Q: What does RPBE give for tetragonal BaPtSn₃ (#107) (remark: −0.24 eV on another face)?
A: The adsorption energy of O by RPBE is 0.17 eV.

Q: What does HSEsol give for triclinic CaNbO₄ (#2)?
A: The energy of formation is -2.79 eV/atom.

Task: estimate the the study of adsorption in HSE06 (starting from r2SCAN's structures) result for the (011) surface of Bi3TaO7 (C2221).
Answer: adsorption energy of CO by HSE06 -0.17 eV

Task: estimate the r2SCAN+U result for rutile CoF₂.
Answer: shear modulus 31 GPa and Young's modulus 86 GPa
As measured, it has a shear modulus of 39.22 GPa (rutile, 298 K, Hill average from single-crystal elastic constants, resonance).